[r2SCAN] ordered Hf0.5Zr0.5O2 [Pc], pair made of Hf-site Mg and Hf-site Ta (Mg_Hf–Ta_Hf), ordered phase of the alloy, minimum-energy defect configuration at each q (remark: not checked against measurements): algebraically smallest eigenvalue of Pij, the elastic dipole tensor, in the -1 charge state with EF at the valence-band edge (positive if the crystal expands) = -5.4 eV, intermediate principal double-force moment of the defect (elastic dipole, positive = expansive), charge -1, Fermi level at the top of the valence band = -1.1 eV, P_max(q = -1, EF = E_VBM), largest eigenvalue of the elastic dipole tensor (positive = expansion) = -0.2 eV
[HSE06] 3C-SiC [F-43m], pair made of C on the Si site and a vacant Si site (C_Si–Va_Si), energetically preferred configuration in each charge state (remark: the spin is unsure; not checked against measurements): algebraically smallest eigenvalue of Pij, the elastic dipole tensor, in the -1 charge state with EF at the valence-band edge (positive if the crystal expands) = -14.5 eV, intermediate principal double-force moment of the defect (elastic dipole, positive = expansive), charge -1, Fermi level at the top of the valence band = -12.4 eV, P_max(q = -1, EF = E_VBM), largest eigenvalue of the elastic dipole tensor (positive = expansion) = -6.0 eV
[HSE06] monoclinic HfO2 [P21/c], Ba on Hf's site next to Nb on Hf's site, in its lowest form at each charge (remark: the supercell may bias an open shell's anisotropy; not checked against measurements): algebraically smallest eigenvalue of Pij, the elastic dipole tensor, in the -2 charge state with EF at the valence-band edge (positive if the crystal expands) = 13.8 eV, intermediate principal double-force moment of the defect (elastic dipole, positive = expansive), charge -2, Fermi level at the top of the valence band = 24.0 eV, P_max(q = -2, EF = E_VBM), largest eigenvalue of the elastic dipole tensor (positive = expansion) = 34.2 eV
[r2SCAN] hafnon (HfSiO4), pair made of O-site F and Hf-site Y (F_O–Y_Hf), energetically preferred configuration in each charge state (remark: not checked against measurements): algebraically smallest eigenvalue of Pij, the elastic dipole tensor, in the 0 charge state (positive if the crystal expands) = 11.0 eV, intermediate eigenvalue of the elastic dipole tensor in charge state 0 (positive for lattice expansion) = 12.3 eV, largest eigenvalue of the defect force-dipole tensor at charge 0 (positive when the defect expands the lattice) = 15.7 eV
[HSE06] cubic Y2O3, pair made of O-site N and Y-site Si (N_O–Si_Y), energetically preferred configuration in each charge state (remark: the supercell may bias an open shell's anisotropy; not checked against measurements): algebraically smallest eigenvalue of Pij, the elastic dipole tensor, in the +1 charge state with EF at the valence-band edge (positive if the crystal expands) = -12.6 eV, intermediate principal double-force moment of the defect (elastic dipole, positive = expansive), charge +1, Fermi level at the top of the valence band = -9.7 eV, P_max(q = +1, EF = E_VBM), largest eigenvalue of the elastic dipole tensor (positive = expansion) = -7.1 eV
[DD-r2SCAN] rutile SnO2, pair made of Sn-site Sb and Sn-site Zn (Sb_Sn–Zn_Sn), energetically preferred configuration in each charge state (remark: not checked against measurements): algebraically smallest eigenvalue of Pij, the elastic dipole tensor, in the -1 charge state with EF at the valence-band edge (positive if the crystal expands) = -3.9 eV, intermediate principal double-force moment of the defect (elastic dipole, positive = expansive), charge -1, Fermi level at the top of the valence band = -2.1 eV, P_max(q = -1, EF = E_VBM), largest eigenvalue of the elastic dipole tensor (positive = expansion) = -1.5 eV
[HSE06] wurtzite GaN, pair made of Ga-site Be and Ga-site Be (Be_Ga–Be_Ga), energetically preferred configuration in each charge state (remark: not checked against measurements): algebraically smallest eigenvalue of Pij, the elastic dipole tensor, in the -1 charge state with EF at the valence-band edge (positive if the crystal expands) = -16.0 eV, intermediate principal double-force moment of the defect (elastic dipole, positive = expansive), charge -1, Fermi level at the top of the valence band = -15.6 eV, P_max(q = -1, EF = E_VBM), largest eigenvalue of the elastic dipole tensor (positive = expansion) = -7.2 eV
[DD-r2SCAN] monoclinic ZrO2, pair made of Zr-site La and O-site N (La_Zr–N_O), energetically preferred configuration in each charge state (remark: not checked against measurements): algebraically smallest eigenvalue of Pij, the elastic dipole tensor, in the 0 charge state (positive if the crystal expands) = 11.3 eV, intermediate eigenvalue of the elastic dipole tensor in charge state 0 (positive for lattice expansion) = 18.8 eV, largest eigenvalue of the defect force-dipole tensor at charge 0 (positive when the defect expands the lattice) = 27.7 eV
[HSE06] diamond-cubic Ge [Fd-3m], pair made of C on a lattice site and Sn on a lattice site (C_Ge–Sn_Ge), energetically preferred configuration in each charge state: algebraically smallest eigenvalue of Pij, the elastic dipole tensor, in the 0 charge state (positive if the crystal expands) = -8.3 eV, intermediate eigenvalue of the elastic dipole tensor in charge state 0 (positive for lattice expansion) = -8.3 eV, largest eigenvalue of the defect force-dipole tensor at charge 0 (positive when the defect expands the lattice) = -7.1 eV
[r2SCAN] bixbyite Sc2O3, interstitial Ga (Ga_i), in the most stable geometry along its diffusion pathway (remark: not checked against measurements): algebraically smallest eigenvalue of Pij, the elastic dipole tensor, in the +3 charge state with EF at the valence-band edge (positive if the crystal expands) = 8.9 eV, intermediate principal double-force moment of the defect (elastic dipole, positive = expansive), charge +3, Fermi level at the top of the valence band = 8.9 eV, P_max(q = +3, EF = E_VBM), largest eigenvalue of the elastic dipole tensor (positive = expansion) = 11.9 eV
[HSE06] wurtzite ZnO [P6_3mc], pair made of Zn-site Ga and O-site N (Ga_Zn–N_O), energetically preferred configuration in each charge state (remark: not checked against measurements): algebraically smallest eigenvalue of Pij, the elastic dipole tensor, in the 0 charge state (positive if the crystal expands) = -0.6 eV, intermediate eigenvalue of the elastic dipole tensor in charge state 0 (positive for lattice expansion) = -0.3 eV, largest eigenvalue of the defect force-dipole tensor at charge 0 (positive when the defect expands the lattice) = -0.3 eV
[DD-r2SCAN] beta-Ga2O3 [C2/m], C on O's site next to Zr on Ga's site, in its lowest form at each charge (remark: the pair may not be bound; not checked against measurements): algebraically smallest eigenvalue of Pij, the elastic dipole tensor, in the +1 charge state with EF at the valence-band edge (positive if the crystal expands) = 0.3 eV, intermediate principal double-force moment of the defect (elastic dipole, positive = expansive), charge +1, Fermi level at the top of the valence band = 19.5 eV, P_max(q = +1, EF = E_VBM), largest eigenvalue of the elastic dipole tensor (positive = expansion) = 20.0 eV
[r2SCAN] α-quartz SiO2, pair made of O-site S and interstitial Cu (S_O–Cu_i), energetically preferred configuration in each charge state (remark: not checked against measurements): algebraically smallest eigenvalue of Pij, the elastic dipole tensor, in the +1 charge state with EF at the valence-band edge (positive if the crystal expands) = 3.3 eV, intermediate principal double-force moment of the defect (elastic dipole, positive = expansive), charge +1, Fermi level at the top of the valence band = 6.2 eV, P_max(q = +1, EF = E_VBM), largest eigenvalue of the elastic dipole tensor (positive = expansion) = 11.8 eV
[RPBE] cubic Nb [Im-3m], pair made of Mg on a lattice site and a single vacancy (Mg_Nb–Va_Nb), in the most stable geometry along its diffusion pathway (remark: a rival form or path lies close; the same calculation in PBEsol missed its lab check): algebraically smallest eigenvalue of Pij, the elastic dipole tensor (positive if the crystal expands) = -7.9 eV, middle principal value of the elastic dipole tensor Pij (positive = expands the crystal) = -4.0 eV, largest principal value of the elastic dipole tensor (positive for lattice expansion) = -4.0 eV
[HSE06] rutile GeO2 [P4_2/mnm], pair made of Ge-site As and Ge-site Si (As_Ge–Si_Ge), energetically preferred configuration in each charge state (remark: not checked against measurements): algebraically smallest eigenvalue of Pij, the elastic dipole tensor, in the +1 charge state with EF at the valence-band edge (positive if the crystal expands) = -13.1 eV, intermediate principal double-force moment of the defect (elastic dipole, positive = expansive), charge +1, Fermi level at the top of the valence band = -10.1 eV, P_max(q = +1, EF = E_VBM), largest eigenvalue of the elastic dipole tensor (positive = expansion) = -4.3 eV
[r2SCAN] zircon-type ZrSiO4, pair made of O-site F and a vacant O site (F_O–Va_O), energetically preferred configuration in each charge state (remark: not checked against measurements): algebraically smallest eigenvalue of Pij, the elastic dipole tensor, in the +1 charge state with EF at the valence-band edge (positive if the crystal expands) = -8.2 eV, intermediate principal double-force moment of the defect (elastic dipole, positive = expansive), charge +1, Fermi level at the top of the valence band = -3.7 eV, P_max(q = +1, EF = E_VBM), largest eigenvalue of the elastic dipole tensor (positive = expansion) = 0.0 eV